First-principles data

ωB97M-V//ωB97X-D3(BJ) predicts that gaseous Ni(SiCl3)(tmeda)Cl (tmeda: tetramethylethylenediamine) (remark: a ground state's spin is unsure) has a spin multiplicity of the ground state of 3. ωB97M-V//ωB97X-D3(BJ) gives gaseous CoCp(C2Me2)⁺ (cation of: (2-butyne)(cyclopentadienyl)cobalt) a ground-state spin multiplicity (2S + 1) of 4. ωB97M-V//ωB97X-D3(BJ) predicts that gaseous Ni(CH3NC(CH2)NCH3)(Me-amd) (Me-amd: N,N'-dimethylacetamidinate) has a spin multiplicity of the ground state of 2. ωB97M-V//ωB97X-D3(BJ) gives gaseous CoCp(CO)(py)⁺ (cation of: carbonyl(cyclopentadienyl)(pyridine)cobalt) a ground-state spin multiplicity (2S + 1) of 2.